DFT results

Nd3CuGa3 (20-1) (space group C2/m, monoclinic) by DFT-r2SCAN (remark: on (20−1), C next to Nd, H to Ga and Nd) -> barrier to splitting adsorbed CH4 in r2SCAN 1.03 eV, barrier to splitting gaseous CH4 in r2SCAN 0.847 eV, energy of CH4's fragments side by side in r2SCAN 0.11 eV, transition-state energy for splitting CH4 in r2SCAN 0.85 eV
Y2TlPb3 (space group Cmmm) by DFT-r2SCAN -> volume 27.9 Å³ per atom
ordered Hg0.4Cd0.4Zn0.2Te (space group I-4m2, tetragonal), point defect Mn(i) by r2SCAN+rVV10 (remark: with one Hg atom pushed out of its site, may include the filling of a band, with the framework broken) -> binding energy of one added Mn atom -0.54 eV
Rh15Te16 (space group P2/m, monoclinic) by DFT-r2SCAN -> formation energy -0.36 eV per atom
La4Pt3Si (space group Pmm2) by r2SCAN+rVV10 -> shear modulus 21 GPa, Young's modulus 59 GPa
Ba7SnW16O48 (space group Cm) by DFT-r2SCAN -> net magnetic moment 0.00 μB per atom
Ni2V4O9 (space group P-3c1, trigonal) by DFT-HSE06 -> net magnetic moment 0.00 μB per atom
La2Bi (space group I4/mmm, tetragonal) by r2SCAN+rVV10 -> largest atomic moment 0.24 μB, magnetisation 0.11 T, size of the spin polarisation at Fermi level 15 %, lead of parallel spins over the best other order 5 meV per magnetic atom
CsPt4Ge4 (space group I4/m, tetragonal) by DFT-r2SCAN -> density 10.78 g/cm³, energy above competing phases 26 meV/atom, cohesive energy 4.79 eV/atom, states at Fermi level 0.15 per eV per atom
Fe2B7 (space group Pbam, orthorhombic) by DFT-r2SCAN -> shear modulus 215 GPa, Young's modulus 508 GPa
Co6Ge2Si (120) (space group Amm2, orthorhombic) by DFT-r2SCAN -> surface energy 1.59 J/m²
Zr4CN3 (space group Pm-3m) by DFT-r2SCAN -> net magnetic moment 0.00 μB per atom